Simulation summary

Calculations on ordered K0.5Li0.5Te (P63/mmc, No. 194) (at 1 GPa) with PBE+D3(BJ) yield a cell volume per atom of 31.8 Å^3/atom.
With PBE, we obtain for NaBiSe2 (R-3m, No. 166) a cell volume per atom of 27.6 Å^3/atom.